Computed values

otherwise H-covered Si(001)-2×1, band of the bend of GeH bonded to Ge and two Si (2 modes per cell) at the reacting site after the step NH3(g) → NH2* + H* (at the two atoms of one dimer (bare Ge and bare Ge)), 2.4 nm² cell by r2SCAN+rVV10 (remark: not checked against measurements; this method's intensities are noisy on Si and Ge, and weak ones by twofold or more; the product may have lower forms) → infrared intensity (per cell, field normal to the surface) 7.2 km/mol
α-cristobalite SiO2(101) surface with 4.9 single silanol groups per nm², band of the bend of OH bonded to Si (mixed with the motion of the slab's own bonds; Si-O stretch of OH bonded to Si; 2 modes per cell) at the reacting site before the step O-H* + SiH2I2 → O-SiH2I* + HI, slab model with a cell area of 1.6 nm² by PBEsol (remark: not checked against measurements) → infrared intensity (per cell, field normal to the surface) 11 km/mol